1. ordered Hf1.5Zr1.5O in P1, #1: r2SCAN meta-GGA mean distance from Hf to its 2 nearest neighbours 2.231 Å
2. ordered Hf2.5Zr0.5ZnO in Amm2, #38: r2SCAN meta-GGA mean distance from Hf to its 2 nearest neighbours 2.260 Å
3. ordered Hf0.5Zr3Ti2.5FeSe2 in Cm, #8: r2SCAN meta-GGA mean distance from Hf to its 2 nearest neighbours 2.453 Å, mean distance from Ti to its 2 nearest neighbours 2.586 Å
4. Hf5ZrCoIn2 in Amm2, #38: r2SCAN meta-GGA mean distance from Hf to its 2 nearest neighbours 2.819 Å